* amorphous multicomponent oxide with In, Ga and Zn cations in a mole ratio of 1:1:2, H atom (neighbours Zn at 1.63 Å (which has 3 O), Zn at 1.82 Å (3 O); nearest O at 2.77 and 2.79 Å) at an O vacancy holding one H (charge 0; as H on metal; the missing O was bonded to 1 In and 2 Zn; nearest metals Zn at 1.7 Å, Zn at 2.0 Å, In at 2.3 Å, Zn at 3.0 Å and Zn at 3.1 Å): LAK on r2SCAN geometries (remark: a learned potential made the glass; this form is never the stable one in HSE06) s-orbital spin population in the atom's PAW sphere 0.010 electrons